DFT results

compound & symmetry & system & method & remark & result \\
\hline
Ba$_2$GdMoO$_6$ & C2/m & - & r2SCAN+U and HSE06 & - & strongest infrared line 533 cm-1; strongest infrared line's intensity 2360 km/mol; total infrared intensity 13290 km/mol; highest polar longitudinal frequency 744 cm-1 \\
BaAu$_2$SnSeS$_3$ & P1 & - & r2SCAN+rVV10 and r2SCAN & signs depend on the cell's orientation & piezoelectric strain coefficient (d31) 0.4 pC/N; piezoelectric strain coefficient (d32) 0.7 pC/N; piezoelectric strain coefficient (d33) -1.2 pC/N; piezoelectric strain coefficient (d34) 1.3 pC/N; piezoelectric strain coefficient (d35) -0.6 pC/N; piezoelectric strain coefficient (d36) 4.7 pC/N \\
MnFe$_2$PtN & P4/mmm & Mn 2p core level, reference: ferromagnetic MnP, in space group 62 & DFT-r2SCAN & - & binding energy from the Fermi level 638.87 eV; binding energy shift 0.17 eV; initial state part of the shift -0.45 eV; screening part of the shift 0.63 eV \\
NaHgF$_3$ & P2$_1$3 & - & DFT-r2SCAN & - & calculated least direct gap 2.19 eV; calculated band gap with spin-orbit coupling 1.77 eV \\
CaV(CO3)2 & R-3 & at 600 K & r2SCAN+U & - & frequency below which heat is carried (50%) 83 cm-1; frequency below which heat is carried (90%) 213 cm-1 \\
rock-salt SnSe & - & electrons & r2SCAN+SOC & The undoped crystal's own electrons and holes change the coefficient by 10 μV/K or more up to 10¹⁸ per cm³ at 300 K, up to 10¹⁹ at 600 K and up to 10²⁰ at 900 K, and the second set's often at heavier doping and lower temperature too. Those values hang on the gap, and on giving electrons and holes the same relaxation time. r2SCAN usually makes a gap too narrow. HSE06 gives these bands a gap of 0.20 eV & Seebeck coefficient at 900 K (doping 1e+18 per cm³) -11 μV/K; Seebeck coefficient at 900 K (doping 1e+19 per cm³) -36 μV/K; Seebeck coefficient at 900 K (doping 1e+20 per cm³) -155 μV/K; Seebeck coefficient at 900 K (doping 1e+21 per cm³) -89 μV/K \\
Sr$_3$Al$_2$MoO$_9$ & P$\bar{3}$m1 & holes & r2SCAN+SOC & - & Seebeck coefficient at 900 K (doping 1e+18 per cm³) 830 μV/K; Seebeck coefficient at 900 K (doping 1e+19 per cm³) 632 μV/K; Seebeck coefficient at 900 K (doping 1e+20 per cm³) 435 μV/K; Seebeck coefficient at 900 K (doping 1e+21 per cm³) 246 μV/K \\
spinel Y2MgS4 & Fd-3m & holes & r2SCAN+SOC & - & Seebeck coefficient at 300 K (doping 1e+18 per cm³) 592 μV/K; Seebeck coefficient at 300 K (doping 1e+19 per cm³) 396 μV/K; Seebeck coefficient at 300 K (doping 1e+20 per cm³) 212 μV/K; Seebeck coefficient at 300 K (doping 1e+21 per cm³) 86 μV/K \\
BaSn(PO$_4$)$_2$ & P$\bar{3}$ & at 300 kelvin & DFT-r2SCAN & - & median free path (heat carriers) 10 nm; median speed (heat carriers) 2.4 km/s; median lifetime (heat carriers) 4.3 ps \\
ZnBeS$_2$ & P3m1 & at 600 kelvin & DFT-r2SCAN & - & median free path (heat carriers) 57 nm; median speed (heat carriers) 3.4 km/s; median lifetime (heat carriers) 16 ps \\
Mg$_2$Mn$_3$O$_8$ & C2/m & - & r2SCAN+U and HSE06 & - & strongest infrared line 457 cm-1; strongest infrared line's intensity 2237 km/mol; total infrared intensity 11479 km/mol; highest polar longitudinal frequency 759 cm-1 \\
Ag2Mg2TeO6 & C2/m & - & DFT-HSE06 & - & electronic permittivity 3.41; refractive index 1.85; birefringence 0.069; reflectance below the gap 0.088; electronic polarisability 16.1 Å³ per formula unit \\
CsCr(CO$_3$)$_2$ & R$\bar{3}$ & at 600 kelvin & r2SCAN+U & - & frequency below which heat is carried in 100 nm grains (50%) 90 cm-1; frequency below which heat is carried in 100 nm grains (90%) 264 cm-1 \\
Sr2Bi2O2Se3 & C2/m & holes & r2SCAN+SOC & The undoped crystal's own electrons and holes change the coefficient by 10 μV/K or more up to 10¹⁸ per cm³ at 900 K, and the second set's often at heavier doping and lower temperature too. Those values hang on the gap, and on giving electrons and holes the same relaxation time. r2SCAN usually makes a gap too narrow. HSE06 gives these bands a gap of 1.25 eV & highest power factor over relaxation time (with a coefficient of at least 100 microvolt per K, 300 K) 8.1 ×10¹⁰ W/(m K² s) \\
CaAu$_2$F$_8$ & P4/mcc & at 300 kelvin & DFT-r2SCAN & - & median free path (heat carriers) 15 nm; median speed (heat carriers) 1.6 km/s; median lifetime (heat carriers) 10 ps \\
Na$_2$MoBr$_6$ & R$\bar{3}$ & - & r2SCAN+U+rVV10 & - & rms displacement along one axis at 0 K (Na) 0.079 Å; rms displacement along one axis at 0 K (Mo) 0.042 Å; rms displacement along one axis at 0 K (Br) 0.053 Å \\